Computed values

La2 Se3 (C2/m), fixed Y2Se3 cell by ωB97X => calculated electronic band gap 6.25 eV [measured: unstrained La2 Se3 (I-43d): band gap = 2.3 eV]
ordered TcAs1.5P2.5 (P1) by vdW-DF-cx (remark: doubtful: the gap is so narrow that the bands may be crossed or inverted) => calculated electronic band gap 0.13 eV